DFT results

crystal & space group & theory & remark & ΔE_mix vs. P63/m Sn₃N₄ and P63/m Ge₃N₄ [meV per atom] \\
\hline
SnGe₂N₄ & P2₁/m & GGA-PBE & doubtful: it includes the strain energy of another functional's geometry & 35.02 \\